With r2SCAN+U, we obtain for Ba2NiO4 (I4/mmm) (remark: may be too low, without LO-TO splitting) a highest phonon frequency ω_max of 479 cm⁻¹. Calculations on Ca2MnO6Ta (P2_1/m, #11) with r2SCAN+U yield a highest phonon frequency ω_max of 878 cm⁻¹, a DOS-weighted average phonon frequency ω_av of 338 cm⁻¹, a Debye characteristic temperature from the first moment of the phonon spectrum of 649 K, a widest gap in the phonon density of states of 31 cm⁻¹, a vibrational zero-point energy of 62.9 meV atom⁻¹ and a specific isochoric heat capacity c_v at T = 298 K of 0.476 J/(g K). With r2SCAN+U, we obtain for Mn2O4Sn (Imma, #74) a highest phonon frequency ω_max of 645 cm⁻¹, a highest Γ-point LO phonon wavenumber of 645 cm⁻¹, a DOS-weighted average phonon frequency ω_av of 328 cm⁻¹, a Debye characteristic temperature from the first moment of the phonon spectrum of 629 K, a widest gap in the phonon density of states of 0 cm⁻¹ and a vibrational zero-point energy of 61.0 meV atom⁻¹. With r2SCAN, we obtain for CoMn2Ti2S8 (C2/m) a highest phonon frequency ω_max of 368 cm⁻¹, a DOS-weighted average phonon frequency ω_av of 217 cm⁻¹, a Debye characteristic temperature from the first moment of the phonon spectrum of 416 K, a widest gap in the phonon density of states of 0 cm⁻¹, a vibrational zero-point energy of 40.3 meV atom⁻¹ and a specific isochoric heat capacity c_v at T = 298 K of 0.563 J/(g K). Calculations on Cl2Zn (I-42d, #122) with r2SCAN+rVV10 yield a highest phonon frequency ω_max of 327 cm⁻¹, a highest Γ-point LO phonon wavenumber of 327 cm⁻¹, a DOS-weighted average phonon frequency ω_av of 173 cm⁻¹, a Debye characteristic temperature from the first moment of the phonon spectrum of 332 K, a widest gap in the phonon density of states of 103 cm⁻¹ and a vibrational zero-point energy of 32.1 meV atom⁻¹. With r2SCAN, we obtain for Ba2InO3F (P4/nmm) a highest phonon frequency ω_max of 675 cm⁻¹, a highest Γ-point LO phonon wavenumber of 633 cm⁻¹, a DOS-weighted average phonon frequency ω_av of 223 cm⁻¹, a Debye characteristic temperature from the first moment of the phonon spectrum of 428 K, a widest gap in the phonon density of states of 0 cm⁻¹ and a vibrational zero-point energy of 41.5 meV atom⁻¹. With r2SCAN, we obtain for AgO6ScSi2 (C2/c, #15) a highest phonon frequency ω_max of 1114 cm⁻¹, a highest Γ-point LO phonon wavenumber of 1114 cm⁻¹, a DOS-weighted average phonon frequency ω_av of 451 cm⁻¹, a Debye characteristic temperature from the first moment of the phonon spectrum of 865 K, a widest gap in the phonon density of states of 122 cm⁻¹ and a vibrational zero-point energy of 83.9 meV atom⁻¹. Calculations on Mg6MnNiO8 (P4/mmm, #123) with r2SCAN+U yield a highest phonon frequency ω_max of 692 cm⁻¹, a highest Γ-point LO phonon wavenumber of 681 cm⁻¹, a DOS-weighted average phonon frequency ω_av of 369 cm⁻¹, a Debye characteristic temperature from the first moment of the phonon spectrum of 708 K, a widest gap in the phonon density of states of 0 cm⁻¹ and a vibrational zero-point energy of 68.6 meV atom⁻¹.